At the r2SCAN+rVV10 with HSE06 band edges level, monolayer MoSTe stacked on monolayer Bi$_{2}$Se$_{3}$ (remark: unreliable, as it has next to no gap) shows a conduction band offset of MoSTe with respect to Bi$_{2}$Se$_{3}$ of 1.77 eV.
At the r2SCAN+rVV10 with HSE06 band edges level, SnS on SnSb2Te4 shows a conduction band offset of SnS with respect to SnSb$_{2}$Te$_{4}$ of 1.41 eV.
According to r2SCAN+rVV10 with HSE06 band edges, monolayer ScOBr stacked on monolayer PtSe$_{2}$ has a conduction band offset of ScOBr with respect to PtSe$_{2}$ of 0.816 eV.
At the r2SCAN+rVV10 with HSE06 band edges level, monolayer Mo$_{0.75}$W$_{0.25}$Te$_{2}$ stacked on monolayer PtS$_{2}$ shows a conduction band offset of Mo$_{0.75}$W$_{0.25}$Te$_{2}$ with respect to PtS$_{2}$ of 0.495 eV.
According to r2SCAN+rVV10 with HSE06 band edges, monolayer MoS$_{2}$ stacked on monolayer PtSTe has a conduction band offset of MoS$_{2}$ with respect to PtSTe of -0.294 eV.
At the r2SCAN+rVV10 with HSE06 band edges level, monolayer MoSeTe stacked on monolayer PtSeTe shows a conduction band offset of MoSeTe with respect to PtSeTe of 0.210 eV.
At the r2SCAN+rVV10 with HSE06 band edges level, GeBi2Te4 on HfNI shows a conduction band offset of GeBi$_{2}$Te$_{4}$ with respect to HfNI of -0.789 eV.
At the r2SCAN+rVV10 with HSE06 band edges level, monolayer Sb$_{2}$Te$_{2}$Se stacked on monolayer MoTe$_{2}$ shows a conduction band offset of Sb$_{2}$Te$_{2}$Se with respect to MoTe$_{2}$ of -0.691 eV.
According to r2SCAN+rVV10 with HSE06 band edges, monolayer PtTe$_{2}$ stacked on monolayer WS$_{2}$ has a conduction band offset of PtTe$_{2}$ with respect to WS$_{2}$ of -0.140 eV.
According to r2SCAN+rVV10 with HSE06 band edges, monolayer MoSTe stacked on monolayer phosphorene has a conduction band offset of MoSTe with respect to phosphorene of 0.511 eV.
According to r2SCAN+rVV10 with HSE06 band edges, monolayer PtTeSe stacked on monolayer MoO$_{3}$ (remark: unreliable, as it has next to no gap) has a conduction band offset of PtTeSe with respect to MoO$_{3}$ of 0.808 eV.
According to r2SCAN+rVV10 with HSE06 band edges, monolayer MgCl$_{2}$ stacked on monolayer WS$_{2}$ has a conduction band offset of MgCl$_{2}$ with respect to WS$_{2}$ of 2.05 eV.
At the r2SCAN+rVV10 with HSE06 band edges level, monolayer WSTe stacked on monolayer ZrS$_{2}$ (remark: unreliable, as it has next to no gap) shows a conduction band offset of WSTe with respect to ZrS$_{2}$ of 1.45 eV.
At the r2SCAN+rVV10 with HSE06 band edges level, monolayer HfS$_{3}$ stacked on monolayer InSe shows a conduction band offset of HfS$_{3}$ with respect to InSe of -0.538 eV.
According to r2SCAN+rVV10 with HSE06 band edges, WSSe on ZnPS3 has a conduction band offset of WSSe with respect to ZnPS$_{3}$ of 0.0395 eV.
At the r2SCAN+rVV10 with HSE06 band edges level, LaOBr on HgI2 shows a conduction band offset of LaOBr with respect to HgI$_{2}$ of 1.55 eV.